oxygen-vacancy–fluorine complex near the interface of an amorphous Al₂O₃ film on amorphous InGaZn₄O₇, depth in a-Al₂O₃ = 1.9 Å, relative to interface 1 by hybrid DFT (HSE06) (remark: one site in one model; shallow levels aren't counted) → stable charge across the gap of amorphous InGaZn4O7 1 e